{"compound": "HfZrSe4", "system": "sheet", "method": "r2SCAN meta-GGA", "EA [eV]": 5.04}
{"compound": "MoGeSi", "space_group": "I4mm, #107", "system": "neutral molybdenum vacancy, 27-atom simulation cell", "method": "DFT-LDA", "average nearest-neighbor outward relaxation at the defect site [angstrom]": -0.018, "maximum host-atom displacement [angstrom]": 0.094}
{"compound": "Al12Mo", "space_group": "Im-3, #204", "system": "(0 0 1) face, film thickness 7.5 Å", "method": "r2SCAN meta-GGA", "calculated band-gap energy [eV]": 0.00}
{"compound": "B20 MnSi", "system": "(0 0 1) face, film thickness 9.0 Å", "method": "DFT (PBE)", "work function φ [eV]": 4.27}
{"compound": "ordered Ga1.5Al0.5S3", "space_group": "Cm, #8", "system": "neutral gallium vacancy (site 3 of 3), 30-atom simulation cell", "method": "DFT (PBE)", "average nearest-neighbor outward relaxation at the defect site [angstrom]": -0.100, "maximum host-atom displacement [angstrom]": 0.994}
{"compound": "ordered MoS0.75Te1.25", "space_group": "Pm, #6", "system": "selenium-on-sulfur substitution (site 3 of 3), sublattice concentration 1/6", "method": "PET-MAD-S 1.6 (machine-learned potential)", "remark": "doubtful: it includes the strain energy of another functional's geometry", "energy of substitution [eV]": 0.31}
{"compound": "Ga3InAsPSb2", "space_group": "Cm, #8", "system": "(0 1 0) face, film thickness 8.4 Å", "method": "r2SCAN meta-GGA", "calculated band-gap energy [eV]": 1.13}
{"compound": "GaMn", "system": "(101)-oriented slab, ≈9-Å-thick layer, film plane {111} in the underlying cubic frame, outermost Ga exchanged for Hg", "method": "DFT (PBEsol)", "density of states N(E) averaged over approximately EF ± 0.2 eV [states/eV per atom]": 0.780, "electron spin polarization in an energy window around EF [%]": -42.68, "highest spin magnetic moment among all atomic sites [μB]": 3.389}
{"compound": "Nb2CaBaO6", "space_group": "Amm2, #38", "system": "neutral interstitial oxygen, 30-atom cell, chemical potentials of the pure elements", "method": "r2SCAN+rVV10", "remark": "doubtful: it includes the strain energy of another functional's geometry", "formation energy E_f [eV]": -2.54}
{"compound": "GaIn2As2Sb", "space_group": "Imm2, #44", "system": "(0 1 0) face, film thickness 12.9 Å", "method": "r2SCAN+D3(BJ)", "EA [eV]": 3.92}
{"compound": "SrB6", "space_group": "Pm-3m, #221", "system": "(1 1 0) face, film thickness 14.8 Å", "method": "r2SCAN meta-GGA", "specific surface energy [J/m²]": 3.04}
{"compound": "2H-GaAs", "system": "(11-20) face, film thickness 6.0 Å", "experiment": "GaAs (F-43m): electron affinity = 4.07 eV (300 K)", "method": "WC", "EA [eV]": 4.43}
{"compound": "ordered Ta2Se0.5S0.5", "space_group": "P4mm, #99", "system": "(1 1 0) face, film thickness 7.1 Å", "method": "DFT (PBEsol)", "density of states N(E) averaged over approximately EF ± 0.2 eV [states/eV per atom]": 0.767}
{"compound": "Na2Li4CdCl8", "space_group": "I4/mmm", "method": "r2SCAN meta-GGA", "remark": "doubtful: it includes the strain energy of another functional's geometry", "formation energy per atom [eV per atom]": -1.91}
{"compound": "TaTiSe4", "space_group": "P-6m2", "system": "neutral Se vacancy (next to 3 Ta), 24-atom cell, from the pure elements", "method": "PBE+D3(BJ)", "formation energy E_f [eV]": 2.73}
{"compound": "rock salt NaI", "system": "(1 1 0) face, film thickness 11.3 Å", "method": "DFT (PBEsol)", "average nearest-neighbour interatomic distance [angstrom]": 3.127, "vertical distance between the film's topmost and bottommost nuclei [angstrom]": 9.141, "closest atom–atom distance [angstrom]": 3.067}
{"compound": "MoAlNb", "space_group": "P3m1, #156", "system": "(11-20) face, film thickness 6.8 Å", "method": "DFT (PBEsol)", "work function φ [eV]": 4.54}
{"compound": "Al6WZr", "space_group": "C2/m, #12", "system": "subjected to +1% equibiaxial strain parallel to (001), a {101} plane of the underlying tetragonal lattice", "method": "revTPSS", "density of states N(E) averaged over approximately EF ± 0.4 eV [states/eV per atom]": 0.324}
{"compound": "fcc Ru", "system": "(3 1 1) face, film thickness 11.5 Å", "method": "optB88-vdW", "density of states N(E) averaged over approximately EF ± 0.2 eV [states/eV per atom]": 1.371}
{"compound": "phenacite-type Ge3N4", "system": "(0001) face, film thickness 6.2 Å", "method": "HSE06@PBE", "EA [eV]": 4.83}
{"compound": "ordered InP0.75As0.25", "space_group": "I-42m, #121", "system": "tellurium-on-phosphorus substitution (site 1 of 2), sublattice concentration 1/12", "method": "AM05", "calculated max. energy gap near EF [eV]": 0.205, "calculated energy separation between the highest filled and lowest empty states [eV]": 0.000}
{"compound": "ordered In0.5Ga0.5P", "space_group": "P3m1, #156", "system": "(11-20) face, film thickness 8.0 Å", "method": "DFT (PBEsol)", "average nearest-neighbour interatomic distance [angstrom]": 2.377, "vertical distance between the film's topmost and bottommost nuclei [angstrom]": 6.671, "closest atom–atom distance [angstrom]": 2.301}
{"compound": "α-quartz SiO2", "space_group": "P3221", "system": "(0001) surface, 5.5 Å film", "experiment": "SiO2 (amorphous): ionisation energy = 9.4 eV", "method": "DFT (PBE)", "valence band maximum below the vacuum level [eV]": 8.30}
{"compound": "AlCuAg2", "space_group": "P3m1, #156", "system": "(11-20) face, film thickness 7.1 Å", "method": "DFT (PBEsol)", "work function φ [eV]": 4.37}